Simulation summary

rev-vdW-DF2 gives platinum molybdenum telluride (PtMoTe4) (No. 187) (ε_biax = -2% in the (0001) plane) (remark: doubtful) an energy relative to the unstrained structure of 3.897 meV per atom. GGA-PBEsol predicts that ε-TaN (No. 189) (ε_biax = +2% in the (0001) plane) has an energy relative to the unstrained structure of 18.86 meV per atom and a mean in-plane stress σ_∥ (positive = tensile) of 13.26 GPa. RPBE predicts that a two-dimensional (2D) nanosheet of indium gallium sulfide (InGaS2) (in-plane ε_xx = ε_yy = +0.5%) has an energy relative to the unstrained structure of 0.346 meV per atom and an average in-plane stress (tensile positive) of 0.341 N/m. PET-OMat-S (machine-learned potential) gives gallium aluminum phosphide (Ga5AlP6) (No. 6) ((001)-plane biaxial strain: +3%, cell clamped out of plane) an energy relative to the unstrained structure of 21.08 meV per atom and a mean in-plane stress σ_∥ (positive = tensile) of 5.034 GPa. PET-OMat-S (machine-learned potential) gives hafnium zirconium carbide (Hf4ZrC5) (No. 139) (ε_biax = -1.5% in the (001) plane) an energy relative to the unstrained structure of 9.969 meV per atom and a mean in-plane stress σ_∥ (positive = tensile) of -8.751 GPa. GGA-PBEsol predicts that a sheet of PbBi2Se4 (+1% uniaxial strain in its plane, at right angles to a shortest lattice vector) has an energy relative to the unstrained structure of 0.474 meV per atom and a σ_2D (uniaxial, tensile positive) of 0.798 N/m. r²SCAN+D3(BJ) gives lithium copper bromide (LiCuBr2) (No. 115) (ε_biax = +1.5% in the (001) plane) an energy relative to the unstrained structure of 0.646 meV per atom and a mean in-plane stress σ_∥ (positive = tensile) of 0.297 GPa. GFN1-xTB (tight binding) predicts that a two-dimensional (2D) nanosheet of BN (in-plane ε_xx = ε_yy = +2%) has an energy relative to the unstrained structure of 23.47 meV per atom and an average in-plane stress (tensile positive) of 6.595 N/m. PET-OMat-S (machine-learned potential) predicts that antifluorite Ca2Ge (ε_biax = +4.5% in the (001) plane) has an energy relative to the unstrained structure of 31.25 meV per atom and a mean in-plane stress σ_∥ (positive = tensile) of 3.386 GPa. vdW-DF-cx predicts that a two-dimensional (2D) nanosheet of BiSbTe3 (in-plane ε_xx = ε_yy = +1%) has an energy relative to the unstrained structure of 1.706 meV per atom and an average in-plane stress (tensile positive) of 0.734 N/m. RPBE predicts that Cd5ZnSSe5 (Pm) (+3.6% uniaxial strain along [010], other dimensions held) has an energy relative to the unstrained structure of 7.639 meV per atom and a uniaxial stress σ (positive in tension) of 2.292 GPa. rigid-ion Morse (force field) gives TiSiO4 (No. 65) ((001)-plane biaxial strain: +1%, cell clamped out of plane) an energy relative to the unstrained structure of 3.292 meV per atom and a mean in-plane stress σ_∥ (positive = tensile) of 5.457 GPa. PBE+D3(BJ) gives Mo2S2SeTe (No. 156) (ε_biax = -3% in the (0001) plane) an energy relative to the unstrained structure of 27.70 meV per atom and a mean in-plane stress σ_∥ (positive = tensile) of -7.903 GPa. GGA-PBEsol gives intermetallic InBi (No. 71) (+0.5% uniaxial strain parallel to [100]) (remark: doubtful) an energy relative to the unstrained structure of 0.240 meV per atom. SevenNet-l3i5 (machine-learned potential) gives intermetallic Co15Al4 (No. 123) (ε_biax = -2% in the (001) plane) an energy relative to the unstrained structure of 3.761 meV per atom and a mean in-plane stress σ_∥ (positive = tensile) of -2.778 GPa. LDA gives a two-dimensional (2D) nanosheet of Zn2NBr (in-plane ε_xx = ε_yy = +1%) an energy relative to the unstrained structure of 2.338 meV per atom and an average in-plane stress (tensile positive) of 1.425 N/m. PET-OMat-S (machine-learned potential) predicts that iron cobalt nickel boride (FeCo2NiB4) (No. 6) (ε_biax = +2% in the (010) plane) has an energy relative to the unstrained structure of 6.102 meV per atom and a mean in-plane stress σ_∥ (positive = tensile) of 6.361 GPa. PET-OMAD-S+D3(BJ) (machine-learned potential) gives indium scandium oxide (InSc3O6) (No. 146) ((0001)-plane biaxial strain: +2%, cell clamped out of plane) an energy relative to the unstrained structure of 13.08 meV per atom and a mean in-plane stress σ_∥ (positive = tensile) of 8.668 GPa. GGA-PBE predicts that a two-dimensional (2D) nanosheet of zinc indium sulfide (Zn2In2S5) (in-plane ε_xx = ε_yy = +3%) has an energy relative to the unstrained structure of 11.16 meV per atom and an average in-plane stress (tensile positive) of 4.360 N/m. PET-OMat-S (machine-learned potential) gives calcium magnesium boride (CaMgB8) (No. 31) (ε_biax = -1% in the (001) plane) an energy relative to the unstrained structure of 2.000 meV per atom and a mean in-plane stress σ_∥ (positive = tensile) of -3.515 GPa. PET-MAD-S 1.6 (machine-learned potential) gives δ′-NbN (P63/mmc) (+1.6% biaxial strain in the (0001) plane) an energy relative to the unstrained structure of 10.61 meV per atom and a mean in-plane stress σ_∥ (positive = tensile) of 9.699 GPa. MEAM (force field) gives 3C-AlN (ε_biax = +0.8% in the (110) plane) an energy relative to the unstrained structure of 1.434 meV per atom and a mean in-plane stress σ_∥ (positive = tensile) of 2.778 GPa. SevenNet-0 (machine-learned potential) predicts that intermetallic NaMg4Sc (No. 216) (+1.2% uniaxial strain parallel to [111]) has an energy relative to the unstrained structure of 0.416 meV per atom and a uniaxial stress σ (positive in tension) of 0.432 GPa. WC gives aluminum gallium nitride (AlGa2N3) (No. 36) (+2.4% uniaxial strain parallel to [010]) an energy relative to the unstrained structure of 5.742 meV per atom and a uniaxial stress σ (positive in tension) of 6.920 GPa. GGA-PBEsol predicts that CaCH2O3Cl (C2/m) (-1.5% biaxial strain in the (001) plane) has an energy relative to the unstrained structure of 2.785 meV per atom and a mean in-plane stress σ_∥ (positive = tensile) of -2.342 GPa. GGA-PBEsol gives SnGe3O8 (No. 3) (+2% uniaxial deformation along [001], cell otherwise fixed) an energy relative to the unstrained structure of 4.379 meV per atom and a uniaxial stress σ (positive in tension) of 7.540 GPa. PBE+D3(BJ) predicts that Al2B2N2AsP (No. 187) (under +2.4% shear between [11-20] and [0001]) has an energy relative to the unstrained structure of 0.240 meV per atom and a σ_shear of 0.222 GPa. PET-OMat-S (machine-learned potential) predicts that intermetallic TaMo2Cu2Al6 (No. 8) (ε_biax = -1.6% in the (001) plane) has an energy relative to the unstrained structure of 3.821 meV per atom and a mean in-plane stress σ_∥ (positive = tensile) of -2.666 GPa. GGA-PBE predicts that Ba2ZrTiO6 (Amm2) (-2% biaxial strain in the (100) plane) has an energy relative to the unstrained structure of 8.133 meV per atom and a mean in-plane stress σ_∥ (positive = tensile) of -4.801 GPa. GFN1-xTB (tight binding) predicts that 4H-SiC (ε_biax = +1% in the (10-10) plane) has an energy relative to the unstrained structure of 3.158 meV per atom and a mean in-plane stress σ_∥ (positive = tensile) of 4.426 GPa. GGA-PBE predicts that In4PAs2Sb (No. 38) (+0.8% uniaxial strain parallel to [010]) has an energy relative to the unstrained structure of 0.398 meV per atom and a uniaxial stress σ (positive in tension) of 0.519 GPa. SevenNet-l3i5 (machine-learned potential) gives tetragonal CaTiO3 (I4/mcm) (-2.4% biaxial strain in the (001) plane) an energy relative to the unstrained structure of 11.54 meV per atom and a mean in-plane stress σ_∥ (positive = tensile) of -6.484 GPa.